Simulation summary

Y$_2$Sc$_2$GaN$_5$ (space group R3m, rhombohedral), Mn$_{\mathrm{Sc}}$ (site 2 of 2), 1 in 6 by DFT-r2SCAN -> a-axis length 3.277 Å, unit-cell parameter c 39.35 Å, mean distance between the dopant and its 6 nearest neighbours 2.267 Å, per-atom volume change ΔV/V$_0$ -0.881 %
BaSrNCl (space group R3m, rhombohedral), neutral V$_{\mathrm{Sr}}$, 28-atom cell by DFT-HSE06 -> calculated largest E$_g$ near the Fermi energy 1.389 eV, calculated energy separation between the highest filled and lowest empty states 0.676 eV, total magnetic moment per cell 2 μ_B, highest spin moment of any atom 0.636 μ_B
Sr$_2$Au$_3$ZnGa$_4$ (space group P$\bar{4}$m2, tetragonal), neutral Au$_{\mathrm{Zn}}$, 40-atom cell by DFT-PBEsol -> DOS near E$_F$ (about ±0.4 eV) 0.450 states/eV per atom
FrICl₂ (space group R3̄m), Se on the I site, 1 in 8 by TASK -> total magnetic moment per cell 0.998 μ_B, highest spin moment of any atom 0.486 μ_B